At the rev-vdW-DF2//r2SCAN+rVV10 level, the reaction [C8H17O3P]H* + MoCl5 → [C8H17O3P]MoCl4* + HCl at a full inhibitor layer of octylphosphonic acid (bound by OctPO3H2 + NH2* → PC8H18O3* + NH3; 4.3 per nm²), less one molecule per cell, on amorphous Si3N4 with 4.3 NH2 and 4.3 NH per nm² (1.16 nm² cell) (remark: not checked against measurements; an unconfirmed saddle; its edge-sharing tetrahedra may be unusually reactive; one patch of a glass that a learned potential made; the reference layer relaxed to a lower form; the slab has a lower form) shows a transition-state energy (relative to the separated reactants) of 0.60 eV and an activation barrier (from the adsorbed state) of 1.06 eV.
According to r2SCAN+rVV10, a single GeSe sheet adopting the SnS crystal structure (relaxed from a polar initial structure) (remark: not checked against measurements) has a lattice constant along the armchair axis of 4.616 Å, a lattice constant along the zigzag axis of 3.772 Å, a thickness between its outer atomic planes of 2.59 Å, a polar displacement of the metals along the armchair axis of 0.577 Å, an in-plane 2D polarization of 494 pC/m and an effective charge of a metal atom over its polar displacement of 4.7 e.
According to BEEF-vdW on rescaled rev-vdW-DF2 geometries, subsurface interstitial H under the Ru(0001) surface (the most weakly bound atom of an adsorbed layer of 10.5 H atoms/nm² (6 per cell), with the others left on the surface, most stable site 2.15 to 4.3 Å deep) (remark: the same calculation in rev-vdW-DF2 missed its lab check on pure metals; reference state: metastable, as a structure with another adatom moved lies lower) has an energy relative to H on the surface of 0.85 eV.
According to RPBE, substitutional Cl on the Co site at the Σ3 (112)[1-10] symmetric tilt grain boundary in CoSi₂ (fluorite structure) (area per solute atom of 1.04 nm²) (remark: not checked against measurements; the fracture surfaces are metastable) has a Rice-Wang change in the work of separation per solute atom (negative if embrittling) (solute at its most stable site on either fracture surface) of -4.72 eV.
According to harmonic transition-state theory on RPBE//rev-vdW-DF2, the reaction AlH2(CH3)* → AlH2* + CH3* on Al/Ni-terminated NiAl(110) has a log10 of the forward rate constant in s⁻¹ (200 °C) of 1.5, a log10 of the forward rate constant in s⁻¹ (300 °C) of 3.4, a log10 of the forward rate constant in s⁻¹ (400 °C) of 4.7, a log10 of the backward rate constant in s⁻¹ (300 °C, per site at unit coverages) of 11.6 and a log10 of the reaction probability per collision from the gas (300 °C) of -0.7.
According to HISS, Cl at an interstitial site in low-density amorphous InGaZnO₄, ρ = 5.24 g cm⁻³ (position occupied in the -1 charge state by chloride, with Zn–Cl bond distances of 2.31 and 2.36 Å, ε_F at the CBM, Cl chemical potential taken from ½Cl₂) (remark: a learned potential made the glass; not checked against measurements; one site in one model) has a formation energy (charge -1) of -2.01 eV.
At the r2SCAN+rVV10 level, the etch step (*Si)(*SiF)2SiF + H2O(g) + H2O(g) → (*Si)(*SiF)2Si(OH) + HF(g) + H2O(g) (H2O replacing F, with a second H2O as the proton's relay) on (110)-oriented silicon in which every top surface atom carries one F atom (lateral cell size: 1.25 nm²) (remark: this method missed its lab check on barriers; a higher saddle may lie on the way) shows an activation barrier (from the adsorbed state) of 0.89 eV, a transition-state energy (relative to the separated reactants) of -0.27 eV, a reverse barrier (from the adsorbed products) of 0.12 eV and an overall barrier (largest rise from any state to a later one, desorption included) of 1.36 eV.
At the B3LYP-D4/C-PCM level, P–O bond cleavage by H2O in the PSG cluster model PO(OH)₂-OSi(OH)₃ in aqueous solution (associative route in pure H₂O, 3 explicit waters in addition to the reactants) (remark: this method missed its lab check) shows a Gibbs energy rise at 25 °C (between the two points that set ωB97M-V's barrier) of 158.0 kJ/mol.
According to DFT (r2SCAN), a free-standing 1.01 nm thick (0001) film of TaN in P-6m2 (7 atomic layers, both faces Ta-terminated) (remark: this method missed its lab check on elements' work functions; magnetic here, unlike the bulk, perhaps spuriously) has a work function of 5.12 eV.
As measured, LuNi4B (P6/mmm) has a = 4.934, c = 6.918 Å (298 K). At the RPBE level, LuNi4B in P6/mmm shows a lattice constant a of 4.9858 Å and a lattice constant c of 6.9951 Å.
According to r2SCAN+rVV10, the 8-formula-unit perovskite CaTiO₃ cell containing 1 Sc and 1 Nb in place of Ti atoms (minimum-energy configuration among those sampled, fully optimized, P1 symmetry, a ≤ b ≤ c in pseudocubic notation) (remark: not checked against measurements; the cell is polar, so this may be a frozen ferroelectric's response; includes local shifts around the defects) has an ionic polarization from formal charges of 6.3 μC/cm².
According to r2SCAN-D4/SMD//B3LYP-D4, aqueous Si–N bond cleavage by HF and H₃O⁺ at a Si(NH₂)-NH corner site of the Si₄(NH)₆ cage model of silicon nitride (other corners H-terminated) (3 more waters included explicitly, 1 mol dm⁻³ etchant with its components already associated, proceeds directly with no adduct) (remark: this method missed its lab check; ωB97M-V's Si-N barriers are far below those from measured etch rates) has a Gibbs energy barrier at 25 °C (largest rise from the reactants or any minimum reached first) of 11.3 kJ/mol and a log10 of the Eyring rate per bond in s⁻¹ (25 °C, 1 mol/L of preassociated etchant) of 10.8.
At the hybrid DFT (HSE06) level, interstitial Mn in monoclinic HfO2 in P21/c (with the pure elements as reservoirs) (remark: a lower state may be missing; a hybrid suits this metal reservoir poorly; not checked against measurements) shows a formation energy with Fermi level at valence band top (charge 0) of 4.29 eV and a formation energy with Fermi level at valence band top (charge -1) of 9.36 eV.
At the r2SCAN-D4//ωB97X-D3(BJ) level, the gas-phase dissociative ionization e⁻ + SiMeEt → SiMe + C2H5⁺ + 2 e⁻ (remark: not checked against measurements) shows a thermochemical threshold energy at 0 K of 10.99 eV.
At the HSE06-D3(BJ)//r2SCAN+rVV10 level, the reaction O-H* + Mo(NtBu)2(NMe2)2 → O-Mo(NtBu)2(NMe2)* + HNMe2 (first ligand exchange) on α-Al₂O₃(0001), hydroxylated, 15.3 bridging OH groups/nm² (1.37 nm² simulation cell) (remark: r2SCAN+rVV10 missed its lab check on barriers; includes a rearrangement after desorption) shows an overall barrier (largest rise from any state to a later one, desorption included) of 0.82 eV.
According to r2SCAN ΔSCF on r2SCAN+rVV10 geometries, an N atom (in C16H41HfN4; bonded to 2 C and Hf; N-C 1.45 to 1.46 Å, N-Hf 2.08 Å; one of 2 alike) of reacted Hf(NEt2)4 (turned into C16H41HfN4 (with H from the slab, on O)) on OH-terminated amorphous SiO₂ (4.1 OH nm⁻²) (0.34 nm⁻² coverage) (remark: not checked against measurements; one small patch, and a learned potential made the glass; the surface is metastable, as it has a lower form; other products may be lower) has a core-level N 1s binding-energy shift (relative to N bonded to 2 C and Hf in gaseous Hf(NEt2)4) of -0.12 eV, an initial-state part of the N 1s shift (relative to N bonded to 2 C and Hf in gaseous Hf(NEt2)4) of 0.30 eV and a final-state (screening) part of the N 1s shift (relative to N bonded to 2 C and Hf in gaseous Hf(NEt2)4) of -0.42 eV.